We ran DFT (r2SCAN) on intermetallic Pd6Cu2Ga (Fmmm) and found that its mean Bader charge (Pd) is -0.21 e, its mean Bader charge (Cu) is 0.26 e and its mean Bader charge (Ga) is 0.74 e.